{"formula": "CdI2-type silicon disulfide", "sg": "P-3m1, trigonal", "xc": "HSE06+D3", "theoretical min. direct gap [eV]": 2.911}